Formula  Symmetry  Theory  Bulk modulus K [GPa]
tetragonal WTaGe2Si2  No. 123  GGA-PBEsol  195
hexagonal CuRu3  No. 187  GGA-PBEsol  278
cubic Zr3ScN4  No. 221  GGA-PBEsol  258
trigonal TaWMoP3  No. 156  GGA-PBEsol  236